Computed values

Crystal & Case & Theory & Remark & Formation energy of the final state from the neutral dangling bond and gas-phase H$_2$O [eV] \\
\hline
dangling bond of Si3≡Si• type near the Si(001)/SiO$_2$ interface (model 3) & 0.8 Å into the Si from interface 2, total charge 0, reaction: Si• + H2O → Si-OH + H & r²SCAN+rVV10 & one path at one site in one model; the bonds that change differ from those named; the released atom ends up bonded, not free; an end point may not be fully relaxed; the path dips below its end; the products have a lower arrangement; not checked against measurements & -0.22 \\